transition-state theory on HSE06-D3(BJ)//r2SCAN+rVV10 run on α-cristobalite SiO2(101) with 4.9 OCH3 per nm², reaction BuSH → SBu* + H* (by S-H scission, opening one of the surface's Si-O bonds; BuSH = butanethiol), 1.63 nm² cell, gas at 10 Pa (remark: r2SCAN+rVV10 missed its lab check on sticking probabilities; with estimated vibrations) finished: log10 of the rate constant from the adsorbed state in s⁻¹ at 250 °C = -8.3
ωB97M-V/SMD//B3LYP-D4 run on TS3 for Si–N cleavage in Si(NHSiH₃)₂(OH)-NHSiH₃ (Si3N4 cluster model) by HF₂⁻ in water, 3 further explicit waters, etchant at 1 mol/L, associative path; at this point: Si-N breaks finished: Wiberg bond order between the central Si and the leaving N = 0.17, intrinsic atomic orbital partial charge on the central silicon atom = 1.84 e, leaving N atom charge (IAO) = -0.99 e
DFT (r2SCAN) run on Ru-substituting Mo at the [001] symmetric tilt Σ5 (310) grain boundary in CsCl-type RuAl, Ru-site substitution, d = 1.7 Å from the GB plane, GB area per solute 0.84 nm² (remark: not checked against measurements) finished: E_seg relative to a substitutional site in bulk RuAl (negative if bound) = -0.32 eV
HSE06 on r2SCAN geometries run on a-InGaZnO (In:Ga:Zn = 4:2:3), O atom (bonded to 4 Zn; 3.35 Å from the defect) at an O vacancy holding one H (charge +1; as H on metal; the missing O was bonded to 1 In, 1 Ga and 2 Zn; nearest metals Zn at 1.9 Å, Zn at 2.0 Å, Ga at 2.9 Å, Ga at 3.0 Å and In at 3.7 Å) (remark: such values missed their lab check; a learned potential made the glass; includes a lasting rearrangement of the glass) finished: NQCC C_Q for ¹⁷O = -1.45 MHz
PBE0-D3(BJ)//ωB97X-D3(BJ) run on complex between the products Mo(OOH)F₅ and HF of the gas-phase MoF₆ + H₂O₂ protolysis, spin multiplicity 1 (remark: not checked against measurements) finished: relative enthalpy ΔH at 298 K (isolated reactants taken as zero) = -41.6 kJ/mol
B3LYP-D4/C-PCM run on the aqueous cleavage of the Si-O bond of SiF3-OSiF3 (a cluster model of SiO2) by HF, 3 further explicit waters, etchant at 1 mol/L, associative path (remark: this method missed its lab check) finished: Gibbs energy change at 25 °C on going from the structure at the foot of the ωB97M-V barrier to the one at its top = 17.0 kJ/mol
rev-vdW-DF2 run on cyclo[CH(Si)CHCHCHCH] adsorbate on the Ni-terminated δ-Ni₂Si(100) facet (axes b < a < c) (remark: this method missed its lab check) finished: formation energy relative to SiH₄(g), CH₄(g) and H₂(g) = 3.50 eV
harmonic transition-state theory on rev-vdW-DF2 run on SiCl₃_ads → SiCl₂_ads + Cl_ads step on the Ru/Si-terminated surface of CsCl-type RuSi(110) (remark: this method missed its lab check on barriers; the saddle is mainly another motion than the bond's breaking) finished: log10(k_1/s⁻¹), forward step, T = 200 °C = 4.7, log10(k_1/s⁻¹), forward step, T = 300 °C = 6.2, log10(k_1/s⁻¹), forward step, T = 400 °C = 7.2, log₁₀(k_−1/s⁻¹), reverse step, per site with θ = 1 for each reacting adsorbate, T = 300 °C = 8.7
r2SCAN+rVV10 run on free-standing (101̄0)-cut membrane of corundum-structured Al₂O₃ (R3̄c) comprising 12 cationic layers, lattice allowed to relax in the film plane, areas evaluated as cut, nothing adsorbed, axes of the 4.8 × 4.8 × 13.0 Å cell (remark: not checked against measurements) finished: eff. coordination no., cation layer 1 from the surface, avg. of both faces = 3.9, eff. coordination no., cation layer 2 from the surface, avg. of both faces = 5.0, eff. coordination no., cation layer 3 from the surface, avg. of both faces = 5.5, eff. coordination no., cation layer 4 from the surface, avg. of both faces = 5.7, eff. coordination no., cation layer 5 from the surface, avg. of both faces = 5.9, eff. coordination no., cation layer 6 from the surface, avg. of both faces = 5.8
optB88-vdW//rev-vdW-DF2 run on Ru(C₂H₅)(CO)* → Ru(C₂H₅)* + CO* on Ru(101̄5) (remark: this method puts whole depositions too far uphill) finished: energy of reaction with all species adsorbed separately = -0.17 eV
ωB97M-V//ωB97X-D3(BJ) run on gas-phase dissociation MoCp2Br2⁻ (in loosely held pieces) → MoCpBr2⁻ + Cp (remark: not checked against measurements) finished: dissociation energy at 0 K = 2.64 eV
r2SCAN+rVV10 run on antipolar orthorhombic (Pbca) HfO2, clamped to the polar phase's (101) plane at -1% biaxial strain, in its own lowest orientation finished: average volume per cation = 32.61 Å^3, mean in-plane stress (tensile positive) = -3.0 GPa